First-principles data

| compound | case | theory | remark | result |
|---|---|---|---|---|
| (11-20) 4H-SiC with a nitrided SiO2 dielectric | mean line of the regular Si atoms inside the amorphous SiO2 in a stack | r²SCAN ΔSCF on HSE06 geometries | one small model of the interface; includes this model's interface dipole | BE(Si 2p) from the valence-band edge EV of 4H-SiC after calibration against a single measured line 102.47 eV |
| Si2N2O/Si(001) | mean line of the regular Si atoms inside the Si in a stack | HSE06 ΔSCF | one small model of the interface | Si 2p XPS peak position in binding energy (Si VBM at zero, calibrated to one measured peak) 99.16 eV |
| SiO2/Si(111) | mean line of the regular Si atoms inside the amorphous SiO2 in a stack | HSE06 ΔSCF | one small model of the interface; includes this model's interface dipole | Si 2p XPS peak position in binding energy (Si VBM at zero, calibrated to one measured peak) 103.00 eV |
| amorphous-SiO2/β-Ga2O3(-201) stack | mean line of the regular Si atoms inside the amorphous SiO2 in a stack | r²SCAN ΔSCF on HSE06 geometries | one small model of the interface | core-level Si 2p binding energy (from the valence band maximum of β-Ga2O3, calibrated to one measured line) 101.10 eV |